Simulation summary

According to r2SCAN-D4/SMD//B3LYP-D4 with no outer waters and a literature proton hydration energy, the formation of the [CoCl3(OH)(H2O)2]⁻ anion by H⁺ release from aqueous [CoCl3(H2O)3] (remark: the same calculation in ωB97M-V/SMD missed its lab check; the method's mean absolute error on like measurements is 4.0 log units; a closed shell was kept, though an open one is lower) has an acidity constant pK_a at 25 °C of 6.7.
According to PBE0-D3(BJ)/SMD//B3LYP-D4 with no outer waters and a literature proton hydration energy, the acid dissociation [Ga(OH)2(H2O)4]⁺(aq) ⇌ [Ga(OH)3(H2O)2](aq) + H2O + H⁺(aq) (remark: the same calculation in ωB97M-V/SMD missed its lab check; the method's mean absolute error on like measurements is 4.1 log units) has an acidity constant pK_a at 25 °C of 1.4.